## initially bare Mo(110), then modified (added Cl: 10.7 per nm²), recoil ejection of Cl from the surface, kick along the outward normal to the Cl atom, which has 1 Cl-Mo bond to the surface and is outermost, 0.84 nm² cell at 0 K
r2SCAN meta-GGA results
length of its Cl-Mo bond to the surface (before the kick): 2.38 Å
Bader charge of the kicked Cl (before the kick): -0.55 e
mean Bader charge of the Mo bonded to it (before the kick): 0.32 e